a-InGaZnO (In:Ga:Zn = 3:1:2), O atom (bonded to 1 Ga and 2 Zn; 2.83 Å from the defect) at interstitial H (charge +1; as a hydroxyl; nearest metals Zn at 2.4 Å, In at 2.5 Å, Zn at 2.7 Å, In at 2.8 Å and Ga at 2.8 Å) by r²SCAN (remark: such values missed their lab check; a learned potential made the glass) → ¹⁷O quadrupole coupling constant (C_Q) 4.58 MHz, η_Q 0.10
amorphous In-Ga oxide (In:Ga = 1:5), O atom (bonded to 3 Ga; 2.85 Å from the defect) at interstitial H (charge -1; as a hydroxyl; nearest metals Ga at 2.6 Å, Ga at 2.6 Å, Ga at 2.8 Å, Ga at 2.8 Å and In at 3.0 Å) by r²SCAN (remark: such values missed their lab check; a learned potential made the glass; the structure isn't a minimum in HSE06; metals trap two of the electrons, and in HSE06 such forms are almost never as stable as charge +1; includes a lasting rearrangement of the glass) → ¹⁷O quadrupole coupling constant (C_Q) 6.13 MHz, η_Q 0.37
a-InGaZnO (In:Ga:Zn = 1:2:1), O atom (bonded to 2 In and 2 Ga at 1.89 to 2.34 Å), sample 6, generated by quenching, no defect introduced by r2SCAN with semicore states (remark: such values missed their lab check; a learned potential made the glass) → ¹⁷O quadrupole coupling constant (C_Q) -2.76 MHz
amorphous In2O3, O atom (bonded to 4 In at 2.12 to 2.25 Å), defect-free, quenched sample 7 by r2SCAN with semicore states (remark: such values missed their lab check; a learned potential made the glass) → ¹⁷O quadrupole coupling constant (C_Q) 1.34 MHz
amorphous indium-zinc oxide (5:1 In:Zn), O atom (bonded to 3 In and 1 Zn; 2.56 Å from the defect) at an O vacancy holding one H (charge -1; as H on metal; the missing O was bonded to 3 In; nearest metals In at 1.9 Å, In at 2.0 Å, In at 3.4 Å, In at 3.5 Å and Zn at 3.5 Å) by r²SCAN (remark: such values missed their lab check; a learned potential made the glass; it may ionize in a larger cell; metals trap two of the electrons, and in HSE06 such forms are almost never as stable as charge +1) → ¹⁷O quadrupole coupling constant (C_Q) -1.46 MHz, η_Q 0.44
amorphous indium-gallium oxide (1:2 In:Ga), O atom (bonded to 2 Ga at 1.79 to 1.83 Å), sample 6, generated by quenching, no defect introduced by LAK on r2SCAN geometries (remark: such values missed their lab check; a learned potential made the glass) → ¹⁷O quadrupole coupling constant (C_Q) 5.27 MHz
amorphous indium-gallium oxide (3:1 In:Ga), O atom (bonded to 4 In; 3.53 Å from the defect) at an O vacancy (charge +2; the missing O was bonded to 2 In and 1 Ga; nearest metals Ga at 2.3 Å, In at 2.5 Å, In at 2.5 Å, Ga at 2.6 Å and In at 2.9 Å) by r²SCAN (remark: such values missed their lab check; a learned potential made the glass) → ¹⁷O quadrupole coupling constant (C_Q) 3.09 MHz, η_Q 0.61
amorphous indium-zinc oxide (1:3 In:Zn), O atom (bonded to 2 In and 2 Zn; to 3 In and 2 Zn without the defect; 3.26 Å from the defect) at an O vacancy (charge +2; the missing O was bonded to 1 In and 3 Zn; nearest metals Zn at 2.3 Å, In at 2.3 Å, Zn at 2.6 Å, Zn at 2.7 Å and Zn at 2.7 Å) by r²SCAN (remark: such values missed their lab check; a learned potential made the glass) → ¹⁷O quadrupole coupling constant (C_Q) 0.93 MHz, η_Q 0.57
a-InGaZnO (In:Ga:Zn = 1:4:1), O atom (bonded to 3 In and 1 Ga; 3.48 Å from the defect) at an O vacancy holding one H (charge -1; as H on metal; the missing O was bonded to 1 In, 2 Ga and 1 Zn; nearest metals Zn at 2.1 Å, In at 2.2 Å, Ga at 2.2 Å, Ga at 2.8 Å and Zn at 3.1 Å) by LAK on r2SCAN geometries (remark: such values missed their lab check; a learned potential made the glass; it may ionize in a larger cell; metals trap two of the electrons, and in HSE06 such forms are almost never as stable as charge +1) → ¹⁷O quadrupole coupling constant (C_Q) 2.78 MHz
amorphous In-Zn oxide (In:Zn = 2:1), O atom (bonded to 3 In at 2.07 to 2.11 Å), defect-free, quenched sample 4 by r2SCAN with semicore states (remark: such values missed their lab check; a learned potential made the glass) → ¹⁷O quadrupole coupling constant (C_Q) 5.18 MHz
amorphous indium-zinc oxide (1:5 In:Zn), O atom (bonded to 4 Zn; 2.70 Å from the defect) at an O vacancy holding one H (charge -1; as H on metal; the missing O was bonded to 2 In and 1 Zn; nearest metals In at 1.7 Å, Zn at 1.8 Å, In at 2.6 Å, Zn at 2.8 Å and In at 3.0 Å) by LAK on r2SCAN geometries (remark: such values missed their lab check; a learned potential made the glass; it may ionize in a larger cell; metals trap two of the electrons, and in HSE06 such forms are almost never as stable as charge +1; the sign means little, as η is near 1) → ¹⁷O quadrupole coupling constant (C_Q) -1.82 MHz
amorphous indium-zinc oxide (1:2 In:Zn), O atom (bonded to 3 In and 1 Zn; to 2 In and 1 Zn without the defect; 2.81 Å from the defect) at an O vacancy (charge +2; the missing O was bonded to 2 In and 1 Zn; nearest metals In at 2.1 Å, Zn at 2.2 Å, In at 2.3 Å, Zn at 2.6 Å and Zn at 3.2 Å) by HSE06 on r2SCAN geometries (remark: such values missed their lab check; a learned potential made the glass) → ¹⁷O quadrupole coupling constant (C_Q) -2.76 MHz
amorphous gallium-zinc oxide (1:2 Ga:Zn), O atom (bonded to 1 Ga and 2 Zn at 1.82 to 1.98 Å), sample 6, generated by quenching, no defect introduced by r2SCAN with semicore states (remark: such values missed their lab check; a learned potential made the glass; the sign means little, as η is near 1) → ¹⁷O quadrupole coupling constant (C_Q) 4.99 MHz
a-InGaZnO (In:Ga:Zn = 5:1:3), O atom (bonded to 4 In; 2.78 Å from the defect) (the lower in coupling of 2 such) at an O vacancy (charge 0; the missing O was bonded to 4 In; nearest metals In at 1.8 Å, In at 1.9 Å, In at 1.9 Å, In at 3.6 Å and In at 3.7 Å) by r²SCAN (remark: such values missed their lab check; a learned potential made the glass) → ¹⁷O quadrupole coupling constant (C_Q) -2.70 MHz, η_Q 0.85
amorphous indium-gallium oxide (1:1 In:Ga), O atom (bonded to 2 In and 1 Ga; 3.55 Å from the defect) at an O vacancy holding two H (charge +2; as one H on metal and a hydroxyl; the missing O was bonded to 2 In and 2 Ga; nearest metals Ga at 2.0 Å, In at 2.3 Å, Ga at 2.3 Å, In at 3.0 Å and In at 3.3 Å) by r²SCAN (remark: such values missed their lab check; a learned potential made the glass) → ¹⁷O quadrupole coupling constant (C_Q) 6.28 MHz, η_Q 0.19
amorphous In-Ga-Zn oxide (In:Ga:Zn = 5:1:6), O atom (bonded to 4 Zn; 3.37 Å from the defect) at interstitial H (charge -1; as H on metal; nearest metals Zn at 1.6 Å, Zn at 1.7 Å, In at 3.1 Å, In at 3.4 Å and Zn at 3.4 Å) by HSE06 on r2SCAN geometries (remark: such values missed their lab check; a learned potential made the glass; usually not the lowest form at this charge; includes a lasting rearrangement of the glass) → ¹⁷O quadrupole coupling constant (C_Q) 2.95 MHz
melt-quenched amorphous InGaZnO4 (quench rate 270 K/ps), O atom (bonded to 2 In and 2 Ga; 3.29 Å from the defect) at an O vacancy holding one H (charge -1; as H on metal; the missing O was bonded to 1 In, 1 Ga and 2 Zn; nearest metals Ga at 1.7 Å, Zn at 1.9 Å, In at 2.1 Å, Zn at 2.2 Å and Zn at 3.4 Å) by LAK on r2SCAN geometries (remark: such values missed their lab check; a learned potential made the glass; metals trap two of the electrons, and in HSE06 such forms are almost never as stable as charge +1) → ¹⁷O quadrupole coupling constant (C_Q) 2.41 MHz
a-InGaZnO (In:Ga:Zn = 4:1:1), O atom (bonded to 1 In, 1 Ga and 2 Zn; 3.15 Å from the defect) at interstitial H (charge -1; as a hydroxyl; nearest metals In at 2.5 Å, In at 2.5 Å, Zn at 2.5 Å, In at 2.8 Å and In at 3.0 Å) by HSE06 on r2SCAN geometries (remark: such values missed their lab check; a learned potential made the glass; metals trap two of the electrons, and in HSE06 such forms are almost never as stable as charge +1; includes a lasting rearrangement of the glass) → ¹⁷O quadrupole coupling constant (C_Q) -1.41 MHz
amorphous gallium-zinc oxide (2:1 Ga:Zn), O atom (bonded to 3 Ga; 3.03 Å from the defect) at an O vacancy holding two H (charge +2; as one H on metal and a hydroxyl; the missing O was bonded to 2 Ga and 1 Zn; nearest metals Ga at 1.8 Å, Ga at 1.9 Å, Zn at 3.2 Å, Ga at 3.4 Å and Ga at 3.5 Å) by LAK on r2SCAN geometries (remark: such values missed their lab check; a learned potential made the glass) → ¹⁷O quadrupole coupling constant (C_Q) -4.09 MHz
a-InGaZnO (In:Ga:Zn = 2:1:3), O atom (bonded to 2 In and 1 Zn; 2.68 Å from the defect) at an O vacancy (charge +2; the missing O was bonded to 3 In and 1 Zn; nearest metals In at 2.1 Å, In at 2.4 Å, In at 2.7 Å, Zn at 2.8 Å and Zn at 3.4 Å) by r²SCAN (remark: such values missed their lab check; a learned potential made the glass; includes a lasting rearrangement of the glass) → ¹⁷O quadrupole coupling constant (C_Q) 4.92 MHz, η_Q 0.28
amorphous In-Ga-Zn oxide (In:Ga:Zn = 1:1:4), O atom (bonded to 1 In, 1 Ga and 1 Zn at 1.81 to 2.17 Å), defect-free, quenched sample 5 by r2SCAN with semicore states (remark: such values missed their lab check; a learned potential made the glass) → ¹⁷O quadrupole coupling constant (C_Q) 4.66 MHz
amorphous In-Ga-Zn oxide (In:Ga:Zn = 1:1:2), O atom (bonded to 1 Ga and 3 Zn; 2.93 Å from the defect) at an O vacancy holding one H (charge +1; as H on metal; the missing O was bonded to 1 Ga and 3 Zn; nearest metals Zn at 1.8 Å, Zn at 1.8 Å, Zn at 2.2 Å, Ga at 2.7 Å and Zn at 3.3 Å) by r²SCAN (remark: such values missed their lab check; a learned potential made the glass) → ¹⁷O quadrupole coupling constant (C_Q) -2.22 MHz, η_Q 0.60
amorphous gallium-zinc oxide (1:5 Ga:Zn), O atom (bonded to 4 Zn; 3.57 Å from the defect) at an O vacancy (charge 0; the missing O was bonded to 5 Zn; nearest metals Zn at 1.9 Å, Zn at 2.0 Å, Zn at 2.1 Å, Zn at 2.4 Å and Zn at 2.6 Å) by r²SCAN (remark: such values missed their lab check; a learned potential made the glass) → ¹⁷O quadrupole coupling constant (C_Q) 3.00 MHz, η_Q 0.69
amorphous gallium-zinc oxide (1:1 Ga:Zn), O atom (bonded to 2 Ga and 1 Zn at 1.83 to 2.00 Å), sample 5, generated by quenching, no defect introduced by r2SCAN with semicore states (remark: such values missed their lab check; a learned potential made the glass) → ¹⁷O quadrupole coupling constant (C_Q) 5.47 MHz